DFT results

We ran LAK on r2SCAN geometries on an In atom (bonded to 5 O and 1 H; to 6 O without the defect; 2.19 Å from the defect) at interstitial H (charge -1; as H on metal; nearest metals Ga at 1.7 Å, In at 2.2 Å, In at 2.8 Å, Ga at 2.9 Å and Ga at 3.1 Å) in indium gallium oxide (amorphous, 2 In per 1 Ga) (remark: such values missed their lab check, which had only other elements; a learned potential made the glass; the structure isn't a minimum in HSE06; usually not the lowest form at this charge) and found that its quadrupole coupling C_Q of ¹¹⁵In is -319 MHz.

We ran HSE06 on r2SCAN geometries on an In atom (bonded to 6 O; 2.59 Å from the defect) at interstitial H (charge +1; as a hydroxyl; nearest metals In at 2.6 Å, In at 2.6 Å, In at 2.9 Å, In at 3.4 Å and In at 3.5 Å) in indium zinc oxide (amorphous, 2 In per 1 Zn) (remark: such values missed their lab check, which had only other elements; a learned potential made the glass) and found that its quadrupole coupling C_Q of ¹¹⁵In is -229 MHz.

When an In atom (bonded to 6 O at 2.15 to 2.27 Å) in amorphous multicomponent oxide with In, Ga and Zn cations in a mole ratio of 2:3:1 (undefected host, quenched structure no. 5) is calculated with LAK on r2SCAN geometries (remark: such values missed their lab check, which had only other elements; a learned potential made the glass), the quadrupole coupling C_Q of ¹¹⁵In is -133 MHz.

We ran DFT-r2SCAN on an In atom (bonded to 6 O; to 5 O without the defect; 2.62 Å from the defect) at interstitial H (charge +1; as a hydroxyl; nearest metals In at 2.6 Å, In at 2.7 Å, In at 2.7 Å, In at 2.8 Å and In at 2.8 Å) in amorphous In-Zn oxide (In:Zn = 5:1) (remark: such values missed their lab check, which had only other elements; a learned potential made the glass) and found that its quadrupole coupling C_Q of ¹¹⁵In is -195 MHz and its field-gradient asymmetry η is 0.86.